Crystal & Symmetry & Case & Method & Remark & Result & experiment \\
\hline
tungstenite (tungsten disulfide) & #194 & -3% uniaxial strain along [1-100] & r²SCAN+D3(BJ) & - & cell length a 3.104 Å; lattice parameter c 12.45 Å; ρ 7.786 g cm⁻³; mean NN distance 2.381 Å; shortest W–X distance (X in the first shell) 2.381 Å; longest W–neighbour distance in the first coordination sphere 2.406 Å & unstrained WS2 (2H, P63/mmc): a = 3.16 Å; unstrained WS2 (tungstenite, P63/mmc): density = 7.732 g/cm³ (calculated from X-ray cell) \\
CsCl-type ruthenium monosilicide & #221 & -3.6% uniaxial strain along [111] & r²SCAN & - & cell length a 2.906 Å; ρ 8.753 g cm⁻³; mean NN distance 2.432 Å; shortest Si–X distance (X in the first shell) 2.432 Å; longest Si–neighbour distance in the first coordination sphere 2.544 Å; average strain perpendicular to the loading direction 1.403 % & unstrained RuSi (CsCl type, Pm-3m): a = 2.909 Å; unstrained RuSi (β, B2, Pm-3m): density = 8.5 g/cm³ \\
magnesium iodide (MgI2) & #122 & - & PBEsol & doubtful & cell length a 6.389 Å & - \\
LaAlSeS & #6 & - & HSE06 & - & cell length a 4.230 Å; b 4.097 Å; lattice parameter c 5.773 Å; ρ 4.867 g cm⁻³; mean NN distance 2.585 Å; β (conventional cell) 109.2 deg & - \\